Relaxed structures from a DFT study of the reaction GeH4(g) → GeH3* + H* (dissociative adsorption; GeH3 goes to the Al atom and H to the N atom) at two top atoms that face each other across a trough (bare Al and bare N) on clean AlN(10-10)

They can include metastable forms and reference structures, such as a clean host or a free molecule. Learned potentials proposed many of the starting structures, and made any amorphous part.

A slab (Al48GeH20N48), relaxed in r2SCAN+rVV10 with the first 48 atoms held:
117
Lattice="12.4152 0 0 0 9.9456 0 0 0 25" pbc="T T F"
H 0 4.48 6
H 3.104 4.48 6
H 6.208 4.48 6
H 9.311 4.48 6
H 0 9.453 6
H 3.104 9.453 6
H 6.208 9.453 6
H 9.311 9.453 6
H 0 2.213 6.542
H 3.104 2.213 6.542
H 6.208 2.213 6.542
H 9.311 2.213 6.542
H 0 7.186 6.542
H 3.104 7.186 6.542
H 6.208 7.186 6.542
H 9.311 7.186 6.542
Al 0 0 7.501
Al 3.104 0 7.501
Al 6.208 0 7.501
Al 9.311 0 7.501
N 0 1.898 7.501
N 3.104 1.898 7.501
N 6.208 1.898 7.501
N 9.311 1.898 7.501
Al 0 4.973 7.501
Al 3.104 4.973 7.501
Al 6.208 4.973 7.501
Al 9.311 4.973 7.501
N 0 6.871 7.501
N 3.104 6.871 7.501
N 6.208 6.871 7.501
N 9.311 6.871 7.501
Al 1.552 2.486 8.397
Al 4.656 2.486 8.397
Al 7.76 2.486 8.397
Al 10.863 2.486 8.397
N 1.552 4.385 8.397
N 4.656 4.385 8.397
N 7.76 4.385 8.397
N 10.863 4.385 8.397
Al 1.552 7.459 8.397
Al 4.656 7.459 8.397
Al 7.76 7.459 8.397
Al 10.863 7.459 8.397
N 1.552 9.357 8.397
N 4.656 9.357 8.397
N 7.76 9.357 8.397
N 10.863 9.357 8.397
N 1.554 1.876 10.182
N 4.656 1.875 10.177
N 7.759 1.875 10.177
N 10.861 1.876 10.182
Al 1.552 4.936 10.197
Al 4.655 4.936 10.196
Al 7.76 4.936 10.196
Al 10.863 4.936 10.197
N 1.551 6.848 10.178
N 4.654 6.847 10.176
N 7.761 6.847 10.176
N 10.864 6.848 10.178
Al 1.553 9.912 10.198
Al 4.655 9.913 10.195
Al 7.76 9.913 10.195
Al 10.863 9.912 10.198
Al 0 2.482 11.047
Al 0 7.454 11.045
Al 3.103 7.455 11.044
Al 6.208 7.451 11.039
Al 9.312 7.455 11.044
Al 3.111 2.481 11.055
Al 6.208 2.483 11.052
Al 9.304 2.481 11.055
N 0 4.366 11.09
N 3.103 4.365 11.088
N 6.208 4.368 11.082
N 9.312 4.365 11.088
N 0 9.339 11.091
N 3.105 9.34 11.092
N 6.208 9.335 11.081
N 9.31 9.34 11.092
N 0 1.853 12.884
N 3.112 1.854 12.894
N 6.208 1.853 12.867
N 9.303 1.854 12.894
Al 6.208 4.922 12.95
N 0 6.826 12.88
N 3.103 6.825 12.877
N 6.207 6.824 12.871
N 9.313 6.825 12.877
Al 6.208 9.898 12.938
Al 0 4.925 12.96
Al 3.108 4.922 12.957
Al 9.307 4.922 12.957
Al 0 9.898 12.963
Al 3.107 9.9 12.964
Al 9.308 9.9 12.964
Al 1.555 2.594 13.523
Al 10.86 2.594 13.523
Al 1.553 7.566 13.521
Al 4.657 7.562 13.514
Al 7.758 7.561 13.514
Al 10.863 7.566 13.521
Al 4.668 2.585 13.57
Al 7.747 2.585 13.572
N 1.553 4.343 13.73
N 4.659 4.347 13.725
N 7.757 4.347 13.724
N 10.862 4.343 13.73
N 1.554 9.314 13.734
N 4.663 9.311 13.734
N 7.753 9.311 13.733
N 10.862 9.314 13.734
H 4.986 1.982 15.572
H 7.461 1.976 15.556
Ge 6.227 1.498 16.359
H 6.226 9.941 16.475
H 6.241 2.26 17.675

A slab (Al48GeH20N48), relaxed in r2SCAN+rVV10 with the first 48 atoms held:
117
Lattice="12.4152 0 0 0 9.9456 0 0 0 25" pbc="T T F"
H 0 4.48 6
H 3.104 4.48 6
H 6.208 4.48 6
H 9.311 4.48 6
H 0 9.453 6
H 3.104 9.453 6
H 6.208 9.453 6
H 9.311 9.453 6
H 0 2.213 6.542
H 3.104 2.213 6.542
H 6.208 2.213 6.542
H 9.311 2.213 6.542
H 0 7.186 6.542
H 3.104 7.186 6.542
H 6.208 7.186 6.542
H 9.311 7.186 6.542
Al 0 0 7.501
Al 3.104 0 7.501
Al 6.208 0 7.501
Al 9.311 0 7.501
N 0 1.898 7.501
N 3.104 1.898 7.501
N 6.208 1.898 7.501
N 9.311 1.898 7.501
Al 0 4.973 7.501
Al 3.104 4.973 7.501
Al 6.208 4.973 7.501
Al 9.311 4.973 7.501
N 0 6.871 7.501
N 3.104 6.871 7.501
N 6.208 6.871 7.501
N 9.311 6.871 7.501
Al 1.552 2.486 8.397
Al 4.656 2.486 8.397
Al 7.76 2.486 8.397
Al 10.863 2.486 8.397
N 1.552 4.385 8.397
N 4.656 4.385 8.397
N 7.76 4.385 8.397
N 10.863 4.385 8.397
Al 1.552 7.459 8.397
Al 4.656 7.459 8.397
Al 7.76 7.459 8.397
Al 10.863 7.459 8.397
N 1.552 9.357 8.397
N 4.656 9.357 8.397
N 7.76 9.357 8.397
N 10.863 9.357 8.397
N 1.555 1.876 10.18
N 4.656 1.874 10.177
N 7.756 1.877 10.181
N 10.863 1.875 10.178
Al 1.552 4.936 10.196
Al 4.656 4.936 10.197
Al 7.759 4.936 10.196
Al 10.863 4.937 10.197
N 1.551 6.847 10.177
N 4.656 6.848 10.177
N 7.761 6.848 10.177
N 10.863 6.848 10.178
Al 1.553 9.913 10.197
Al 4.655 9.913 10.195
Al 7.759 9.913 10.196
Al 10.863 9.91 10.198
Al 0.002 2.481 11.045
Al 9.31 2.481 11.045
Al 0 7.454 11.044
Al 3.103 7.453 11.041
Al 6.208 7.453 11.041
Al 9.312 7.455 11.044
Al 3.112 2.482 11.057
Al 6.199 2.482 11.058
N -0.001 4.366 11.088
N 3.103 4.366 11.084
N 6.209 4.366 11.085
N 9.312 4.366 11.089
N 0.001 9.339 11.091
N 3.105 9.338 11.089
N 6.207 9.338 11.088
N 9.31 9.339 11.091
N 0 1.852 12.881
N 3.111 1.854 12.885
N 6.199 1.854 12.889
N 9.311 1.852 12.882
N 0 6.826 12.88
N 3.101 6.825 12.873
N 6.211 6.825 12.872
N 9.312 6.825 12.879
Al 0.001 4.924 12.959
Al 3.108 4.921 12.953
Al 6.203 4.921 12.954
Al 9.311 4.924 12.959
Al 0.001 9.898 12.963
Al 3.104 9.901 12.955
Al 6.207 9.9 12.952
Al 9.31 9.898 12.963
Al 1.557 2.593 13.518
Al 7.755 2.594 13.517
Al 10.863 2.594 13.522
Al 1.553 7.565 13.52
Al 4.656 7.555 13.511
Al 7.759 7.564 13.518
Al 10.864 7.566 13.522
Al 4.654 2.581 13.619
N 1.553 4.342 13.727
N 7.758 4.342 13.727
N 10.863 4.343 13.73
N 4.655 4.352 13.719
N 1.555 9.314 13.736
N 4.657 9.306 13.735
N 7.756 9.313 13.735
N 10.863 9.314 13.732
H 4.572 2.029 15.427
H 6.157 0.254 16.15
H 3.622 0 16.476
Ge 4.832 0.902 16.485
H 4.912 1.733 17.766
